First-principles data

At the DFT (r2SCAN) level, tetragonal Ti<sub>3</sub>Zn<sub>2</sub>In (P4/mmm) shows a σ<sub>abs</sub>/V for a small spherical nanoparticle in water at λ = 400–700 nm of 15 μm²/μm³ and a σ<sub>abs</sub>/V for a small spherical nanoparticle in water at λ = 700–1350 nm of 5.1 μm²/μm³. At the DFT (r2SCAN) level, cubic Ta<sub>4</sub>Cu<sub>2</sub>N (Fd-3m) shows a σ<sub>abs</sub>/V for a small spherical nanoparticle in water at λ = 400–700 nm of 13 μm²/μm³ and a σ<sub>abs</sub>/V for a small spherical nanoparticle in water at λ = 700–1350 nm of 3.8 μm²/μm³. According to DFT (r2SCAN), tetragonal V<sub>5</sub>Mn<sub>4</sub>Ru (P4/mmm) has a σ<sub>abs</sub>/V for a small spherical nanoparticle in water at λ = 400–700 nm of 10 μm²/μm³ and a σ<sub>abs</sub>/V for a small spherical nanoparticle in water at λ = 700–1350 nm of 4.8 μm²/μm³. At the DFT (r2SCAN) level, hexagonal Ta<sub>4</sub>Fe<sub>3</sub> (P6/mmm) shows a σ<sub>abs</sub>/V for a small spherical nanoparticle in water at λ = 400–700 nm of 10 μm²/μm³ and a σ<sub>abs</sub>/V for a small spherical nanoparticle in water at λ = 700–1350 nm of 3.8 μm²/μm³.